| crystal | space group | case | functional | DOS within ~0.4 eV of EF [states/eV per atom] | strain-induced change in total energy [meV atom⁻¹] | axial stress under uniaxial loading (tensile positive) [GPa] |
|---|---|---|---|---|---|---|
| Ru2NiCuAl2 | P4mm, tetragonal | -1% uniaxial strain along [100] | DFT-PBEsol | 0.850 | 0.535 | -1.459 |